Calculated properties

Within DFT-LDA, Sn<sub>6</sub>SSe<sub>3</sub>Te<sub>2</sub> in No. 12 (in the Ge<sub>6</sub>SSe<sub>3</sub>Te<sub>2</sub> lattice) is found to have a density of states N(E) averaged over approximately E<sub>F</sub> ± 0.4 eV of 0.173 states/eV per atom.
TiAl2N3 in Pmmn was studied in DFT (PBEsol), where its density of states N(E) averaged over approximately E<sub>F</sub> ± 0.4 eV equals 0.166 states/eV per atom.
Ag<sub>2</sub>Li<sub>4</sub>BiSb in No. 129 (+1% [100] uniaxial strain) was studied in DFT (PBEsol), where its density of states N(E) averaged over approximately E<sub>F</sub> ± 0.4 eV equals 0.177 states/eV per atom, its ΔE vs. the undeformed cell equals 0.374 meV per atom and its applied uniaxial stress (σ > 0 for tension) equals 0.697 GPa.
Within SCAN, Mo<sub>3</sub>TaS<sub>6</sub>Se<sub>2</sub> in No. 156 (ε<sub>biax</sub> = -4.5% in the (0001) plane) is found to have a density of states N(E) averaged over approximately E<sub>F</sub> ± 0.4 eV of 0.199 states/eV per atom.
Within LAK, ordered Hf<sub>1.5</sub>Zr<sub>0.5</sub>Mo<sub>0.5</sub>W<sub>0.5</sub>N<sub>3</sub> in No. 146 is found to have a density of states N(E) averaged over approximately E<sub>F</sub> ± 0.4 eV of 0.386 states/eV per atom.
Within DFT-LDA, Mo3ReS4Te4 in Pm ((001) in-plane biaxial strain of +0.8%) is found to have a density of states N(E) averaged over approximately E<sub>F</sub> ± 0.4 eV of 0.367 states/eV per atom.
Within DFT (PBE), TaMo3Se8 in P-6m2 (remark: doubtful) is found to have a density of states N(E) averaged over approximately E<sub>F</sub> ± 0.4 eV of 0.199 states/eV per atom.
W4S3Te5 in Pm was studied in vdW-DF-cx, where its density of states N(E) averaged over approximately E<sub>F</sub> ± 0.4 eV equals 0.285 states/eV per atom.
SrBiNO<sub>2</sub> in No. 140 was studied in DFT (PBE) (remark: doubtful), where its density of states N(E) averaged over approximately E<sub>F</sub> ± 0.4 eV equals 0.418 states/eV per atom.
ZrNb<sub>5</sub>C<sub>6</sub> in No. 12 was studied in DFT (PBE), where its density of states N(E) averaged over approximately E<sub>F</sub> ± 0.4 eV equals 0.356 states/eV per atom.
Within rev-vdW-DF2, CrSe<sub>2</sub> (chromium diselenide) in No. 227 is found to have a density of states N(E) averaged over approximately E<sub>F</sub> ± 0.4 eV of 0.636 states/eV per atom, a spin polarization near E<sub>F</sub> of 67.54 %, a maximum local spin moment of 2.485 μB and a ΔE vs. 1T structure of 30.33 meV per atom.
Within LAK, PbSi3C2Ge2 in Pm (+2% uniaxial strain along [001]) is found to have a density of states N(E) averaged over approximately E<sub>F</sub> ± 0.4 eV of 0.173 states/eV per atom.
Within DFT-LDA, ReMoN<sub>2</sub>O<sub>2</sub> in No. 7 (at a pressure of 4 GPa) is found to have a density of states N(E) averaged over approximately E<sub>F</sub> ± 0.4 eV of 0.311 states/eV per atom.
Within DFT-LDA, W3Mo5N8 in Pmm2 (Pmm2 order with 56% unlike pairs) is found to have a density of states N(E) averaged over approximately E<sub>F</sub> ± 0.4 eV of 0.368 states/eV per atom, a Voigt–Reuss–Hill shear modulus of 238.8 GPa, a modulus of elasticity (Hill average) of 600.6 GPa, a ΔE relative to the Pm configuration of -0.180 meV per atom, a ν<sub>H</sub> of 0.257 and a polycrystalline longitudinal elastic wave velocity v<sub>l</sub> of 7.732 km s⁻¹.
TiV<sub>3</sub>O<sub>8</sub> in No. 12 (shear strain of +1.5% between the [100] and [010] directions) was studied in DFT (PBEsol), where its density of states N(E) averaged over approximately E<sub>F</sub> ± 0.4 eV equals 0.504 states/eV per atom, its spin polarization near E<sub>F</sub> equals 78.83 %, its maximum local spin moment equals 0.769 μB, its ΔE vs. the undeformed cell equals 0.878 meV per atom and its shearing stress (τ) equals 1.877 GPa.
Within DFT (PBEsol), TiVO<sub>4</sub> in No. 26 is found to have a density of states N(E) averaged over approximately E<sub>F</sub> ± 0.4 eV of 0.250 states/eV per atom, a spin polarization near E<sub>F</sub> of 64.36 % and a maximum local spin moment of 0.701 μB.